Computed values

Crystal; Symmetry; Method; Result
RbAg(SO4)2; P-1; r2SCAN; "mean atoms-in-molecules (AIM) charge on Rb 0.92 e; mean atoms-in-molecules (AIM) charge on Ag 1.28 e; mean atoms-in-molecules (AIM) charge on S 4.03 e; mean atoms-in-molecules (AIM) charge on O -1.28 e"
Na₂Mn₂Cl₇; C2/m; r²SCAN+U+rVV10; calculated minimum direct band gap 0.81 eV
Ag₂SiO₃; P2₁2₁2₁; r2SCAN; "Pugh's ratio B/G 5.08; longitudinal elastic wave velocity (v_l) 4.55 km/s; v_t 1.80 km/s; average speed of sound 2.03 km/s; T_D 255 K; minimum phonon thermal conductivity 0.80 W m⁻¹ K⁻¹"
Y₂AgIn; Fm-3m; r2SCAN; "mean atoms-in-molecules (AIM) charge on Y 1.56 e; mean atoms-in-molecules (AIM) charge on Ag -1.35 e; mean atoms-in-molecules (AIM) charge on In -1.76 e"
CdS₂O₃·2H₂O; P2₁/c; r2SCAN; E_g (r2SCAN, no SOC) 3.94 eV
EuYbCu₂Sb₂; P-3m1; r2SCAN; "nearest-neighbour Cu–Sb distance 2.57 Å; nearest-neighbour Yb–Cu distance 3.19 Å; nearest-neighbour Eu–Sb distance 3.34 Å"
Ba₄YSn₃O₁₂; Im-3m; r2SCAN; "shear modulus G 81.8 GPa; elastic modulus (E) 206 GPa; Poisson's ratio 0.26; mass density 6.62 g/cm^3; bulk modulus B 144 GPa; universal anisotropy index A^U 0.08"
Li₄CrPu₃S₈; R-3m; r2SCAN; average volume per atom 20.1 Å³ per atom
FrPdTe; C2/m; r²SCAN+rVV10; "L* value 49; CIELAB a* (+ red, − green) 11; colour coordinate b* -9; chroma C* 14"
Ba₂InSn; P2₁/m; r2SCAN; "electric field gradient V_zz at In -5.62 ×10²¹ V/m²; asymmetry parameter of the electric field gradient at In 0.03; magnitude of e²qQ/h at the In site 105 MHz; highest nuclear quadrupole resonance frequency of indium 17.5 MHz; electric field gradient V_zz at Sn -9.54 ×10²¹ V/m²; asymmetry parameter of the electric field gradient at Sn 0.76"
Ca₂LaGeS₄Cl₃; Cmc2₁; HSE06; calculated bandgap 3.58 eV
YRh₂PtB; P4/mmm; r2SCAN; "real part of the dielectric function at 633 nm 7.4; imaginary part of the dielectric function at 633 nm 30"
La2Mg4PdCu; Amm2; r2SCAN; N(E_F) 0.48 per eV per atom
SmCrGe3; P63/mmc; r2SCAN; E_f -0.43 eV per atom
YBi₁₅O₂₄; Pm; r2SCAN; "mean atoms-in-molecules (AIM) charge on Y 2.23 e; mean atoms-in-molecules (AIM) charge on Bi 1.87 e; mean atoms-in-molecules (AIM) charge on O -1.26 e"
Ba2Pd5As3; Ibam; r2SCAN; "mean atoms-in-molecules (AIM) charge on Ba 1.31 e; mean atoms-in-molecules (AIM) charge on Pd -0.35 e; mean atoms-in-molecules (AIM) charge on As -0.30 e"
RbMnH₄; C2/m; r2SCAN; total magnetic moment per atom 0.50 μB per atom
Sr₂AuF₆; Cmce; r2SCAN; calculated bandgap 1.51 eV
SnSeS; C2/m; r²SCAN+rVV10; calculated direct gap E_g,dir with spin-orbit coupling included 0.95 eV
BaCaRhIn₂; P4/mmm; r2SCAN; N(E_F) 0.65 per eV per atom
Mg5In5Sn2; C2/m; r2SCAN; "nearest-neighbour Mg–Sn distance 3.07 Å; nearest-neighbour spacing d(In–In) 3.11 Å; nearest-neighbour Mg–In distance 3.11 Å"
Cu₂AsO₄; I4₁/amd; r²SCAN+U; "2p-projected electron count per O site in the occupied bands 5.0; occupied O 2p band center relative to the Fermi level -5.23 eV"
C₁₄H₁₆S₄; P-1; r²SCAN+rVV10 shifted to the HSE06 gap; "n_∞ 1.91; optical permittivity ε_opt 3.63; n(589 nm) 1.98; static electronic birefringence 0.338; birefringence (λ = 589 nm) 0.395; Abbe number (ν_d) 15"
Ni₈SiP₂; Immm; r2SCAN; "hyperbolic window width 0.00 eV; average interband ε₂ between 800 and 2500 nm 47"
Mn₂BrCl₃; C2/m; r²SCAN+U+rVV10 shifted to the HSE06 gap; "E_onset (direct absorption, α = 1/μm) 5.31 eV; calculated blueshift of the absorption onset from the bandgap 1.02 eV; E_onset (direct absorption, α = 10/μm) 6.02 eV; absorption coefficient at 589 nm from direct transitions 0.00 per μm; maximum theoretical PV efficiency for a 0.5-micrometer-thick absorber (direct absorption only) 0.0 %"
Ca₂MnF₆; P4₂/mnm; r²SCAN+U; "3d-projected electron count per Mn site in the occupied bands 5.1; VBM-referenced center of mass of the occupied Mn 3d partial DOS -1.62 eV; 2p-projected electron count per F site in the occupied bands 5.8; VBM-referenced center of mass of the occupied F 2p partial DOS -3.96 eV"
WMoTe₄; Cmm2; HSE06; "calculated minimum direct band gap 1.45 eV; calculated electronic band gap E_g with SOC included 1.07 eV; calculated direct gap E_g,dir with spin-orbit coupling included 1.16 eV"
Ca₂ScCrO₆; P2₁/c; r²SCAN+U; "electron effective mass along b 0.83 m₀; effective electron mass at 4° to the a direction 0.99 m₀; electron effective mass at 4° from c* 2.3 m₀"
BiCuO₂; Immm; r2SCAN; "E_hull 95 meV/atom; cohesive energy E_c 3.89 eV per atom; mass density 7.67 g/cm^3; energy of formation including the spin-orbit interaction -0.809 eV per atom"
Li₂ScNpSe₄; P2/m; r2SCAN; spontaneous magnetization 0.26 T
Pd₃SbO₈; R-3m; r2SCAN; "mean Bader atomic volume of palladium 12.0 Å^3; mean Bader atomic volume of antimony 9.7 Å^3; mean Bader atomic volume of oxygen 14.5 Å^3"
Cs₂Ba₂TeO₆; C2/m; r²SCAN shifted to the HSE06 gap; "refractive index n for 589 nm light polarised normal to (001) 1.77; n (E ∥ a, λ = 589 nm) 1.80; refractive index at 589 nm for light polarized along b 1.81"